Crystal & Space group & System & Theory & Remark & Total magnetic moment per atom [μB per atom] \\
\hline
MnNbTaB$_{4}$ & Imm2 & - & HSE06 & - & 0.40 \\
ScTiAg4 & P4/mmm & - & PBEsol & - & 0.09 \\
CuFeO & P4/nmm & two-dimensional structure, 1 layer thick & r2SCAN+rVV10 & not the ground state & 1.32 \\
Co3Cu & P4/mmm & - & OFR2 & - & 1.26 \\
ZnNi$_{4}$O$_{5}$ (001) & Immm & 7.3-Å-thick slab & r2SCAN & not the ground state & 0.78 \\
InCrHf$_{2}$ (110) & P4/mmm & 6.9-Å-thick slab & PBEsol+SOC & doubtful & 0.27 \\
InMnF3 & Ama2 & (100) surface, 4.1 Å film & PBEsol & not the ground state & 1.00 \\
Cu$_{4}$Ag$_{3}$InCo$_{2}$ & Amm2 & - & r2SCAN & - & 0.35 \\
Mn4FeAl5 & P4/mmm & - & PBEsol & - & 0.86 \\
Dy$_{2}$O$_{2}$S & P$\bar{3}$m1 & - & r2SCAN & - & 2.00 \\
MnSe$_{2}$O$_{5}$ & C2/c & - & LDA & - & 0.62 \\
Cs2KNiF6 & Fm-3m & (110) surface, 6.3 Å film & PBEsol & - & 0.10 \\